Calculated properties

Calculations on the reaction [C4H9S]* + Ru(tmm)(CO)3 → [C4H9S]Ru(tmm)(CO)2* + CO (Ru(tmm)(CO)3 = tricarbonyl(trimethylenemethane)ruthenium) at a full inhibitor layer of butanethiol (bound by BuSH → C4H9S* + ½ H2; 5.6 per nm²), less one molecule per cell, on clean TiN(100) (surface cell area 1.78 nm², p = 10 Pa) with transition-state theory on r²SCAN+rVV10 (remark: not checked against measurements; from a constrained structure, not a true saddle; the reference layer relaxed to a lower form; with estimated vibrations) yield a log10(ν / s⁻¹) of the reaction out of the adsorbed state at 250 °C of 11.3 and a base-10 logarithm of the unimolecular rate constant from the adsorbed state in s⁻¹ at 250 °C of -19.1.
With PBE0-D3(BJ), we obtain for gaseous Si(NCO)(NMe2)3 a shortest Si-N distance, centre to ligand of 1.704 Å, a largest Si-N separation between central Si and a ligand N of 1.735 Å, an IAO charge on the central Si of 1.52 e and a Q_Bader of the central Si of 3.17 e.
With rev-vdW-DF2//r²SCAN+rVV10, we obtain for the reaction Ru(tmm)(CO)3 → C7H5O3Ru* + H* (by C-H scission; Ru(tmm)(CO)3 = tricarbonyl(trimethylenemethane)ruthenium) at a full inhibitor layer of 2,2,6,6-tetramethyl-3,5-heptanedione (enol) (bound by Hthd → C11H19O2* + ½ H2; 1.9 per nm²) on pristine Ru(0001) (surface cell area 1.57 nm²) (remark: not checked against measurements; an unconfirmed saddle; the inhibitors move aside, over an unknown barrier; the top may be a constrained point on the way into the layer) a transition-state energy relative to the separated reactants of 1.98 eV, an Ea from the adsorbed state of 2.44 eV and a transition-state destabilization by the inhibitor (positive if raised), inhibited minus uninhibited surface at their respective best sites of 5.01 eV.
Calculations on gaseous Ir(CO)3 with ωB97X-D3(BJ) yield a permanent electric dipole moment (μ) of 0.44 D.
With rev-vdW-DF2, we obtain for the reaction SiF2CH3* → SiFCH3* + F* on Si-terminated tetragonal MoSi2(112) (remark: this method missed its lab check; no saddle was found on the path) an Ea along the proposed path (from the adsorbed reactant) of 0.33 eV.
With harmonic transition-state theory on RPBE//rev-vdW-DF2, we obtain for the reaction SiI2N(C(CH3)(NCH3))(CH3)* → Me-amd* + SiI2* on Ru/Si-terminated CsCl-type RuSi(110) (Me-amd: N,N'-dimethylacetamidinate) (remark: further bonds break past the saddle) a log10 kf(200 °C) in s⁻¹ of 6.5, a log10 kf(300 °C) in s⁻¹ of 7.6, a log10 kf(400 °C) in s⁻¹ of 8.3 and a log10(k_rev/s⁻¹) at 300 °C, per site at unit coverages of 10.9.
Calculations on the gas-phase reaction InCl2(NHiPr) → InCl2 + NHiPr with a collision-limit estimate on r²SCAN-D4//PBE0-D3(BJ) (remark: not checked against measurements) yield a log10 of the upper-bound first-order rate constant (s⁻¹) in the high-pressure limit at 200 °C of -6.7, a log10 of the upper-bound first-order rate constant (s⁻¹) in the high-pressure limit at 300 °C of -2.1 and a log10 of the upper-bound first-order rate constant (s⁻¹) in the high-pressure limit at 400 °C of 1.2.
With RPBE//rev-vdW-DF2, we obtain for chain-C6(ad) → 2 CCC(ad) on the Si termination of TaSi2(10-12) (chain-C6: a chain of bare carbon atoms) (remark: not checked against measurements; the surface itself rearranges) an energy of reaction with all species adsorbed separately of -0.26 eV.
Calculations on the ligand transfer Cl* + CH3COOH → CH3COO* + HCl, which hands CH3COO to a top Hf atom (originally bonded to 4 O and 3 Cl) on chlorinated (-111) facet of m-HfO2 carrying 9.2 Cl per square nanometre (1.31 nm² supercell) with r²SCAN+rVV10 (remark: includes the strain of a crowded layer) yield an O-Hf separation at the saddle point (bond formed in the reaction) of 2.06 Å, a H-Cl separation at the saddle point (bond formed in the reaction) of 1.59 Å, an interatomic H-O distance in the activated complex (bond cleaved by the reaction) of 1.15 Å, a Cl-Hf distance at the transition state, a bond that the reaction breaks, shorter of two of 3.99 Å, a Cl-Hf interatomic distance at the saddle point, longer of two bonds the reaction breaks of 4.51 Å and an ω_imag at the TS, lower bound on its absolute value of 42 cm^-1.
With RPBE//r²SCAN+rVV10, we obtain for the etch step (*Ge)SiI3 + HF(g) + H2O(g) → *GeH + H2O(g) + SiI3F(g) (HF breaking the last Si-Ge back bond, with H2O as the proton's relay) on Ge(111), with one H on each top Ge atom (1.25 nm² cell) (remark: r2SCAN+rVV10 missed its lab check on barriers; a higher saddle may lie on the way; the saddle covers only part of the step) an energy barrier from the adsorbed reactants to the transition state of 1.65 eV, a transition-state energy relative to the separated reactants of 1.38 eV and a reverse barrier from the adsorbed products of 2.36 eV.
With optB88-vdW//rev-vdW-DF2, we obtain for the reaction Pt(acac)2(g) + SiH4(g) → PtSi(s) + 2 CH3C(O)CHCCH2(g) + H2(g) + 2 H2O(g) (acac: acetylacetonate) (remark: this method missed its lab check, putting depositions too far uphill) a reaction energy (electronic) of 1.03 eV, a ΔG at 200 °C with each gas at 1 bar of -1.60 eV, a ΔG at 300 °C with each gas at 1 bar of -2.11 eV and a ΔG at 400 °C with each gas at 1 bar of -2.63 eV.
With r²SCAN ΔSCF on r²SCAN+rVV10 geometries, we obtain for a C atom (in C13H17HfO; bonded to H, 2 C and Hf; one of 8 alike) of the adsorbed product of the step Si-H* + Hf(MeCp)2Me(OMe) → Si-Hf(MeCp)2(OMe)* + CH4 on H/Si(100)-(2×1) (1 ML, one H per dimer atom) (coverage 0.85 × 10¹⁴ cm⁻²) (remark: its lab check passed, but had no case like this; the product may have lower forms) a C 1s core-electron binding energy (CEBE) from the adsorbate-free substrate's vacuum level on a scale anchored to one measured line of 289.50 eV.
With r²SCAN-D4//ωB97X-D3(BJ), we obtain for the gas-phase oxidative addition Mo(CH2CHCH2)Cp(CO) + HI → MoH(CH2CHCH2)CpI(CO) (remark: the same calculation in ωB97M-V missed its lab check on transition metals' reaction enthalpies) an enthalpy of reaction at 298 K of -133.8 kJ mol⁻¹.
With optB88-vdW on rev-vdW-DF2 geometries, we obtain for an ordered monolayer of the carboxylic acid C13H26O2 (R-COOH → RCOO* + H*, R = dodecyl, H* on a surface anion) on bare (-111)-oriented monoclinic ZrO2 surface (areal density 2.25 nm⁻², 1-molecule supercell) (remark: not checked against measurements) an energy of reaction per attached molecule starting from the unfunctionalised substrate and the gas (negative if downhill) of -3.74 eV.
With DD-RSH-CAM, we obtain for interstitial Ti in zinc-blende InAs [F-43m] (remark: a lower state may be missing; spin-orbit coupling matters here, and is left out; less sure for a partly filled d or f shell; a charge may not be stable; this method missed its lab check) a (3+/2+) charge transition level above the VBM of 0.11 eV and a (3+/2+) charge transition level below the CBM of 0.43 eV.
Calculations on the gas-phase dissociative ionization e⁻ + Ge(OH)(hfac) → Ge(OH)⁺ + hfac + 2 e⁻ (hfac: hexafluoroacetylacetonato) with ωB97M-V//ωB97X-D3(BJ) (remark: not checked against measurements) yield a thermochemical threshold at 0 K of 10.98 eV.
With HSE06 hybrid DFT, we obtain for a Va_F-Va_Ca pair in fluorite CaF2 (global-minimum configuration found for each charge state) (remark: not checked against measurements) a change in charged-state formation energy at EF = VBM, q = -1, hydrostatic ΔV/V = -1.5% of 76 meV, a change in charged-state formation energy at EF = VBM, q = -1, hydrostatic ΔV/V = +1.5% of -87 meV, a formation energy shift for q = -1 at EF = EV under -2% in-plane biaxial strain on (001), energetically preferred orientation of 41 meV, a formation energy shift for q = -1 at EF = EV under +2% in-plane biaxial strain on (001), energetically preferred orientation of -332 meV, a change in defect formation energy at -1% strain under uniaxial stress along [110] for charge state -1, most favorable orientation, Fermi level at the VBM of 3 meV and a change in defect formation energy at +1% strain under uniaxial stress along [110] for charge state -1, most favorable orientation, Fermi level at the VBM of -46 meV.
Calculations on an In atom (with a share of the trapped electrons; neighbours O at 2.11, 2.26 and 2.28 Å; nearest metal In at 3.06 Å; 1.67 Å from the defect) at an O vacancy (charge 0; the missing O was bonded to 4 In; nearest metals In at 1.7 Å, In at 2.2 Å, In at 2.3 Å, In at 2.6 Å and Zn at 3.1 Å) in indium zinc oxide (amorphous, 1 In per 1 Zn) with HSE06 ΔSCF on r²SCAN geometries (remark: not checked against measurements; a learned potential made the glass; includes a lasting rearrangement of the glass) yield an In 3d binding energy relative to the average for indium in the defect-free film of -0.12 eV.
With DFT (PBEsol), we obtain for Nb2Te3 [C2/m] (r2SCAN-relaxed structure, b < c < a) (remark: without dispersion, so weakly bound layers or chains may lie too far apart) a ρ0λ from the directionally averaged conductivity in the constant-mean-free-path approximation of 47.5 ×10⁻¹⁶ Ω m².
Calculations on Fe_Si in 4H-SiC (4H, hexagonal silicon site, neutral charge state) with DFT (PBEsol) (remark: from a small supercell, whose images affect the defect strongly) yield an on-site force constant of Fe along the softest direction of 21.8 eV/Å², a middle eigenvalue of the on-site force-constant matrix of Fe of 21.8 eV/Å² and an on-site force constant of Fe along the stiffest direction of 22.2 eV/Å².
With detailed balance with unit sticking on rev-vdW-DF2, we obtain for H2 adsorbate on Al3Ti(110), Al-terminated (remark: this method missed its lab check on binding energies) a base-10 logarithm of the desorption rate constant in s⁻¹ at 200 °C of 11.3, a base-10 logarithm of the desorption rate constant in s⁻¹ at 300 °C of 11.2 and a base-10 logarithm of the desorption rate constant in s⁻¹ at 400 °C of 11.1.
Calculations on the reaction OH* + EtOH → OEt* + H2O (EtOH = ethanol) on native copper oxide modeled as Cu2O(100) with 5.6 bridging OH nm⁻² (surface cell area 1.43 nm², p = 10 Pa) with transition-state theory on rev-vdW-DF2//r²SCAN+rVV10 (remark: this method missed its lab check on sticking probabilities; a lower path may exist) yield a log10(r_net / s⁻¹) per site at 150 °C, competing reactions neglected of -1.6, a log10(r_net / s⁻¹) per site at 250 °C, competing reactions neglected of -1.4, a log10(r_net / s⁻¹) per site at 350 °C, competing reactions neglected of -1.2 and a log10(r_net / s⁻¹) per site at 450 °C, competing reactions neglected of -1.0.
Calculations on Si3N4 [P6_3/m] (in the beta-Si3N4 crystal structure) with RPBE yield an a-axis length of 7.696 Å and a unit cell dimension c of 2.938 Å.
Calculations on GaN(0001) having three Ga–OH and one Ga–H2O per four top-layer Ga atoms, with 8.6 Ga–OH per nm² then converted to Ga–F (1.05 nm² supercell) with HSE06//r²SCAN+rVV10 (remark: the polar slab has an unscreened field; the starting surface has a lower form) yield an energy of the highest occupied electronic state in the slab's upper half, with the vacuum level at zero of -8.92 eV and a local LUMO energy in the slab's upper half (vacuum level as zero) of -4.69 eV.